Computed values

According to HSE06 on r2SCAN geometries, an O atom (bonded to 1 Ga and 3 Zn at 1.89 to 2.03 Å) in melt-quenched amorphous InGaZnO4 (quench rate 3 K/ps) (defect-free quenched configuration #4) (remark: such values missed their lab check; a learned potential made the glass) has a ¹⁷O quadrupole coupling constant (C_Q) of 1.89 MHz.
At the r2SCAN ΔSCF on r2SCAN+rVV10 geometries level, a surface O atom (bonded to H and Si, and to Hf of the adsorbate; 0.1 Å above the adsorbate-free surface's top heavy atom) beside the adsorbed product of the step O-Hf(C5H5)(NMe2)2* + H → O-Hf(C5H5)(NMe2)* + HNMe2 (earlier: HfCp(NMe2)3 binds at O-H and loses NMe2 as HNMe2) on α-cristobalite SiO2 (101) with silanol number αOH = 4.9 nm⁻² (single silanols) (adsorption density 0.61 nm⁻²) (remark: its lab check passed, but had no case like this; the product may have lower forms; less sure, as electrons probably drifted into a level that the hole pulls down) shows a binding energy Eb of the oxygen 1s level with respect to the vacuum level of the surface without adsorbates (calibrated to one measured line) of 539.10 eV, a binding energy offset of the oxygen 1s photoemission peak from the substrate's own peak of 1.13 eV and an O 1s final-state shift vs. the substrate line of -0.14 eV.
At the RPBE//rev-vdW-DF2 level, Mo(CO)5(a) → Mo(CO)4(a) + CO(a) on the molybdenum (321) surface (remark: the barrier may be too low, as DFT didn't follow the whole path; the top lies below the separated reactants or products) shows a reaction barrier measured from the adsorbed reactant of -0.05 eV.
According to B3LYP-D4/C-PCM, the aqueous cleavage of the Ge-Si bond of Ge(SiH3)(OH)2-SiH3 (a cluster model of SiGe) by F⁻ (4 further explicit waters, etchant at 1 mol/L, associative path) (remark: this method missed its lab check; ωB97M-V's barriers for Ge and SiGe are far above those from measured etch rates) has a free energy rise between the two structures that determine the ωB97M-V barrier (25 °C) of 137.9 kJ/mol.